Calculated properties

## β-iron monoboride
DFT (PBE) results
remark: doubtful: it includes the strain energy of another functional's geometry
E_form: -0.32 eV atom⁻¹
experiment: formation enthalpy = -71.1 kJ/mol, or -0.368 eV/atom (orthorhombic, 298.15 K)

## monoclinic NbWSeS3 (#8)
PBE+D3(BJ) results
average distance between S and its 3 nearest neighbours: 2.434 angstrom
average distance between Se and its 3 nearest neighbours: 2.559 angstrom

## hexagonal LaRu3B2 (#191)
r2SCAN+rVV10 results
electronic DOS in a window of about ±0.4 eV centered on the Fermi energy: 0.668 states/eV per atom

## NdB6 (Pm-3m), (110) surface, 5.8 Å film
DFT (PBEsol) results
remark: doubtful
electronic DOS in a window of about ±0.2 eV centered on the Fermi energy: 0.823 states/eV per atom

## Sc4Co7Ge6 (Im-3m), neutral Ge vacancy, 34-atom cell
DFT (LDA) results
electronic DOS in a window of about ±0.4 eV centered on the Fermi energy: 0.732 states/eV per atom

## trigonal Cu2FeSSe2 (#156), neutral selenium vacancy (site 2 of 4), 36 atoms/cell
RPBE results
electronic DOS in a window of about ±0.4 eV centered on the Fermi energy: 0.579 states/eV per atom
DOS spin polarization near EF: -2.63 %
net μ_spin per cell: 10.28 μ_B
maximum local spin moment: 2.612 μ_B

## Al2Cu, (110)-oriented film, ~12 Å thick, outermost Al replaced by In
DFT (PBE) results
calculated VBM–CBM gap: 0.00 eV

## CsCl-type iron monoaluminide, (110) surface, 8.1 Å thick film
DFT (PBEsol) results
magnetic moment: 0.73 μB/atom

## orthorhombic tantalum pentoxide (#65), (010) surface, 6.5 Å thick film
PW91 results
conduction band minimum below the vacuum level: 3.69 eV
experiment: Ta2O5 (phase not stated): electron affinity = 3.3 eV

## orthorhombic TiAl2 (#65)
DFT (PBEsol) results
remark: doubtful: it includes the strain energy of another functional's geometry
E_form: -0.43 eV atom⁻¹

## L12 ZrIr3 (Pm-3m)
rev-vdW-DF2 results
calculated VBM–CBM gap: 0.00 eV

## rhombohedral LuInScAlO6 (#146)
MACE-MPA-0 (machine-learned potential) results
B0: 168 GPa

## TiNbCN (R3m), (11-20) surface, 6.1 Å film
DFT (PBEsol) results
workfunction: 3.83 eV

## rock-salt scandium nitride, indium incorporated on the scandium sublattice, substituted fraction x = 1/16
TPSS results
electronic DOS in a window of about ±0.4 eV centered on the Fermi energy: 0.023 states/eV per atom

## tetragonal BaZn2P2 (#139), gallium incorporated on the zinc sublattice, Ga doping level: 10%
DFT (PBEsol) results
electronic DOS in a window of about ±0.4 eV centered on the Fermi energy: 0.128 states/eV per atom

## HP3-silicon disulfide, (110) surface, 9.7 Å thick film
DFT (r2SCAN) results
conduction band minimum below the vacuum level: 4.21 eV

## rhombohedral ordered In0.6Al0.4As0.2Sb0.8 (#160), (11-20) surface, 6.7 Å thick film
DFT (PBEsol) results
surface formation energy: 0.49 J/m2

## orthorhombic Ta2Mo3 (#69)
LDA (VWN) results
electronic DOS in a window of about ±0.2 eV centered on the Fermi energy: 0.574 states/eV per atom

## orthorhombic ordered Ta0.5Nb0.5As0.5P0.5 (#44), (010) surface, 5.1 Å thick film
DFT (PBEsol) results
remark: doubtful: the cell's symmetry or starting geometry may have kept it from a lower structure
mean nearest-neighbour distance: 2.485 angstrom
film thickness (nucleus to nucleus): 3.560 angstrom
separation of the closest pair of atoms: 2.431 angstrom

## TiSnSe4 (Imma), (110) surface, 7.8 Å film
PET-OMAD-S (machine-learned potential) results
surface formation energy: 0.31 J/m2

## skippenite (Bi2Se2Te)
r2SCAN+D3(BJ) results
unit-cell edge length a: 4.235 angstrom
lattice parameter c: 29.78 angstrom
experiment: a = 4.218, c = 29.24 Å (tetradymite type)

## PtSn2, (111)-oriented film, ~11 Å thick, outermost Sn replaced by Ru
DFT (PBE) results
electronic DOS in a window of about ±0.2 eV centered on the Fermi energy: 0.911 states/eV per atom
DOS spin polarization near EF: -33.16 %
maximum local spin moment: 0.737 μ_B

## monoclinic ordered Ge0.5Si0.5O2 (#7)
DFT (PBEsol) results
unit-cell edge length a: 5.034 angstrom
cell parameter along the b axis: 7.060 angstrom
lattice parameter c: 5.151 angstrom
theoretical density: 2.988 g/cm^3
mean nearest-neighbour distance: 1.666 angstrom
conventional unit cell angle β: 90.53 °

## CaF2 (Pnma), (001) surface, 10.4 Å film
PBE0@PBE results
conduction band minimum below the vacuum level: 0.65 eV